DFT results

Q: What does r2SCAN give for NbO2F (space group Cc)?
A: The average phonon frequency of the Nb atoms is 263 1/cm, the average phonon frequency of the O atoms is 419 1/cm and the average phonon frequency of the F atoms is 265 1/cm.

Q: What does r2SCAN+rVV10 give for ScPSe4 (space group C2/m)?
A: The average phonon frequency of the Sc atoms is 207 1/cm, the average phonon frequency of the P atoms is 363 1/cm and the average phonon frequency of the Se atoms is 139 1/cm.

Q: What does r2SCAN give for CsClO4 (space group Pnma)?
A: The average phonon frequency of the Cs atoms is 56 1/cm, the average phonon frequency of the Cl atoms is 643 1/cm and the average phonon frequency of the O atoms is 468 1/cm.

Q: What does r2SCAN give for Al16Co7Hf6 (space group Fm-3m)?
A: The average phonon frequency of the Hf atoms is 110 1/cm, the average phonon frequency of the Co atoms is 196 1/cm and the average phonon frequency of the Al atoms is 307 1/cm.